First-principles data

compound; space group; system; functional; remark; result
amorphous Ga-Zn oxide (Ga:Zn = 1:2); -; "Zn atom (with a share of the trapped electrons; neighbours O at 1.99, 2.03 and 2.10 Å; nearest metal Zn at 2.64 Å; 2.45 Å from the defect) at interstitial H (charge -1; as a hydroxyl; nearest metals Zn at 2.4 Å, Zn at 2.6 Å, Zn at 2.6 Å, Zn at 2.6 Å and Zn at 2.7 Å)"; LAK ΔSCF on r2SCAN geometries; "not checked against measurements; a learned potential made the glass; metals trap two of the electrons, and in HSE06 such forms are almost never as stable as charge +1; includes a lasting rearrangement of the glass; without the cell's charged background, about 0.2 eV higher per unit of positive charge"; ΔEB(Zn 2p) with respect to the pristine-film Zn average 0.02 eV
amorphous In-Ga oxide (In:Ga = 2:1); -; O atom (of those within 4 Å) whose 1s level changes most at interstitial H (charge -1); r2SCAN ΔSCF; "not checked against measurements; a learned potential made the glass; without the cell's charged background, about 0.2 eV higher per unit of positive charge; some sites aren't minima in HSE06; some sites include a lasting rearrangement of the glass; most sites probably have a lower form"; "O 1s XPS binding-energy shift from the element's mean in the defect-free film (32-site average) -0.32 eV; lowest O 1s core-level shift among 32 sites, relative to the mean O 1s binding energy of the defect-free film -0.88 eV; O 1s core-level shift (CLS) from the mean O 1s BE of the defect-free film, maximum across 32 sites 0.52 eV; average O 1s binding energy of the 10 sites bonded to 2 In and 1 Ga minus the average for O in the defect-free film -0.53 eV; average O 1s binding energy of the 3 sites bonded to 2 In and 2 Ga minus the average for O in the defect-free film -0.23 eV; O 1s XPS binding-energy shift from the element's average in the defect-free film (mean over the 6 sites 3-fold coordinated by In) -0.26 eV"
divanadium nitride (V2N); P-31m, no. 162; Cd diffusion via vacancies, V-site substitutional–vacancy pair, vacancy also on the V site; r2SCAN; "not checked against measurements; activation energies built on it missed their lab check"; "3D migration barrier 2.88 eV; highest saddle-point energy for solute jumps, relative to the most stable solute–vacancy pair 1.18 eV"
aqueous-phase rupture of the Ti–O linkage in Ti(OH)3-OTi(OH)3, a cluster mimicking TiO2, by HF2⁻ in the presence of NH4⁺; -; 3 extra explicit H2O, [preassociated etchant] = 1 M, via initial coordination of the entering group to the metal; ωB97M-V/SMD//B3LYP-D4; "this method missed its lab check; includes the metal's uptake of water; the metal may hold too few waters; forms with a further bridge, which can be much lower, were left out"; "ΔE_elec of the reactant complex vs. separated reactants -92.6 kJ mol⁻¹; E_elec rel. to isolated reactants (TS1, Ti-F formation/H transfer) -78.6 kJ mol⁻¹; electronic energy of the first intermediate (bond intact, new non-water ligand on the metal) relative to the separated reactants -130.4 kJ mol⁻¹; ΔE‡_elec (separated reactants → TS2, Ti–F bond formation) -115.1 kJ mol⁻¹; third-step (H transfer) transition-state electronic energy relative to the reactants at infinite separation -94.0 kJ mol⁻¹"
metathesis reaction Pt(CH3)Cl(CO)2 + Al(CH3)3 → Pt(CH3)2(CO)2 + Al(CH3)2Cl in the gas phase; -; -; ωB97X-D3(BJ); -; "entropy of the singlet transition state relative to the separated reactants at 298 K and 1 bar -199.0 J/(mol K); ΔZPE‡ (singlet, relative to separated reactants) 6.7 kJ mol⁻¹"
oxidative addition reaction MoCl4 + Cl2 → MoCl6 in the gas phase; -; -; transition-state theory with Eckart tunneling on PW6B95-D3(BJ)//ωB97X-D3(BJ); "the same calculation in ωB97M-V missed its lab check on rates; needs a change of spin, so may be far slower; may be far slower at low pressure; a path in another spin may be far faster"; "log10 of the high-pressure rate constant k∞ (cm³ molecule⁻¹ s⁻¹) on the triplet potential energy surface at T = 100 °C -23.0; log10 of the high-pressure rate constant k∞ (cm³ molecule⁻¹ s⁻¹) on the triplet potential energy surface at T = 200 °C -20.9; log10 of the high-pressure rate constant k∞ (cm³ molecule⁻¹ s⁻¹) on the triplet potential energy surface at T = 300 °C -19.6; log10 of the high-pressure rate constant k∞ (cm³ molecule⁻¹ s⁻¹) on the triplet potential energy surface at T = 400 °C -18.6"
V_O–2F complex near the Si4O5N2/Si(001) interface; -; a-Si4O5N2 side of interface 1, d = 1.5 Å; HISS; "one site in one model; shallow levels aren't counted"; stable charge state throughout the Si band gap 0.00 e
MFM capacitor at 0 V (ferroelectric: Pca21 Hf0.5Zr0.5O2 (001), both electrodes: Si-terminated CoSi2 (001)); -; 8 cation planes thick, ordered alloy, fluorite-type CoSi2 strained to fit the film, abrupt single-domain model, polarization counted from cubic fluorite, with 1/2 H added for each outermost cation at its top interface, polarized away from the top interface; RPBE on r2SCAN+rVV10 geometries; "not checked against measurements; the electrode is strained by up to 5.1%"; electric field in the film perpendicular to the interfaces (positive in the polarisation direction) 0.8 MV/cm
amorphous In-Ga-Zn-O (In:Ga:Zn = 2:3:1); -; "In atom (neighbours O at 2.09, 2.09, 2.10, 2.12 and 2.27 Å; nearest metal Zn at 3.25 Å; 4.39 Å from the defect) at an O vacancy holding one H (charge 0; as H on metal; the missing O was bonded to 1 In, 2 Ga and 1 Zn; nearest metals Ga at 1.9 Å, Zn at 2.1 Å, Ga at 2.5 Å, In at 2.7 Å and Ga at 3.3 Å)"; r2SCAN; "a learned potential made the glass; it may ionize in a larger cell; this form is never the stable one in HSE06"; "s-orbital spin population in the atom's PAW sphere 0.012 electrons; p-projected spin density integrated over the atomic PAW sphere 0.003 electrons; d spin density integrated over the atom's PAW sphere 0.000 electrons"
amorphous phase of SrTiO3; -; reaction Sr-O + H2 → Sr-H + H-O of one molecule with one Sr-O bond, at a representative 2.59 Å Sr–O bond, with the attacked Sr coordinated by 7 O, and the leaving O by 1 Ti and 3 Sr at 89°, 97° and 110° to that bond; transition-state theory on r2SCAN+rVV10; "not checked against measurements; a learned potential made the glass; other bonds change too; may be several orders of magnitude too high; the search is unsure in glasses with a metal; reducing the cations instead may be far more favourable; the attacked bond doesn't fully break; no tunnelling or back reaction"; "log10 of the rate constant in s⁻¹ from the pre-reaction complex at 25 °C -0.5; log10(r/s⁻¹) for the per-bond rate r at 25 °C and an equilibrium gas pressure of 1 bar -16.5"
wet-etch step in which F⁻, with NH4⁺ present, breaks the Si-Si bond of SiF2-Si on an edge of a ten-atom silicon cluster terminated by H (cluster model of the (100) Si face), in aqueous solution; -; associative mechanism, 3 additional explicit waters, preformed etchant complex at 1 mol/L; PBE0-D3(BJ)/SMD//B3LYP-D4; this method missed its lab check; "Gibbs free energy of the reactant complex relative to the separated reactants at 25 °C 24.0 kJ mol⁻¹; free energy of the Si–F bond-forming transition state TS1 relative to the isolated reactants at 25 °C 29.9 kJ mol⁻¹; ΔG(INT1, adduct) at 25 °C relative to separated reactants -1.5 kJ mol⁻¹; Gibbs free energy of the second intermediate (bond cleaved, new group on the central atom) relative to the separated reactants at 25 °C 48.5 kJ mol⁻¹; free energy of the third intermediate, with the bond cleaved and a new group attached to the centre, with respect to the isolated reactants at 25 °C 38.1 kJ mol⁻¹; G(TS4) − G(separated reactants) for H transfer at 25 °C 40.9 kJ mol⁻¹"
the aqueous oxidation of the Si-Ge bond of Si(OH)3-GeH3 (a cluster model of SiGe) by H2O2 with HCl; -; 3 further explicit waters, etchant at 1 mol/L, its parts already together, multistep oxidation; r2SCAN-D4/SMD//B3LYP-D4; "this method missed its lab check; ωB97M-V's barriers for Ge and SiGe are far above those from measured etch rates"; "Δ‡G at 25 °C (greatest increase from the reactants or any preceding local minimum) 50.9 kJ mol⁻¹; log10 of the per-bond transition state theory rate in s⁻¹ at 25 °C with 1 M preformed etchant complex 3.9"